DFT results

At the HSE06 level, a neutral Mg vacancy in BaMg2Au2 (space group I4/mmm) (25-atom cell) shows an average DOS within approximately ±0.4 eV of the Fermi level of 0.423 states/eV per atom.